First-principles data

We ran HSE on near-interfacial V_O defect containing 2 added H atoms, m-HfO2(001) on a-SiO2 (0.2 Å inside the m-HfO2 layer, measured from interface 1) (remark: one site in one model; the defect moves or rebonds away from this site; a nearby site is lower; a lower state of another sort isn't counted; includes a wider rearrangement of the stack; not checked against measurements) and found that its E_bind(2 H) referenced to free atoms, positive for binding, q = +2 for both initial and final states is 3.44 eV. We ran HSE on the V_N + 2H defect close to the Al2O3/GaN(0001) interface (depth 4.1 Å in the GaN, Ga-polar (0001) face against Al2O3, interface 1) (remark: one site in one model; not checked against measurements) and found that its E_bind(2 H) referenced to free atoms, positive for binding, q = +3 for both initial and final states is 5.17 eV, its E_bind(2 H) referenced to free atoms, positive for binding, q = +2 for both initial and final states is 3.88 eV, its E_bind(2 H) referenced to free atoms, positive for binding, q = +1 for both initial and final states is 4.33 eV, its E_bind(2 H) referenced to free atoms, positive for binding, q = 0 for both initial and final states is 4.01 eV, its E_bind(2 H) referenced to free atoms, positive for binding, q = -1 for both initial and final states is 3.99 eV and its E_b relative to 2 isolated H atoms (E_b > 0 if bound), E_F at the valence band maximum of GaN is 5.17 eV.